First-principles data

According to MS-B86bl, SnSc2CdO6 in R3 has a calculated band gap of 2.99 eV.